Crystal; Symmetry; Method; Volume [Å³ per atom]
CsSmCdS3; Cmcm; r2SCAN meta-GGA; 29.9
orthorhombic sodium copper zirconium selenide (NaCuZrSe3); Pnma; r2SCAN meta-GGA; 22.5
orthorhombic samarium ruthenium carbide (SmRuC2); Cmcm; r2SCAN meta-GGA; 13.4
orthorhombic Nd-Rh-Al compound NdRh2Al10; Cmcm; r2SCAN meta-GGA; 16.3
Sc4Ru7Ge6; Im-3m; r2SCAN meta-GGA; 15.7
monoclinic In2Rb2As2O; C2/m; r2SCAN+rVV10; 27.0
Ca4RhIn; F-43m; r2SCAN meta-GGA; 29.3
hexagonal yttrium indium nitride (Y4InN3); P63/mmc; r2SCAN meta-GGA; 17.9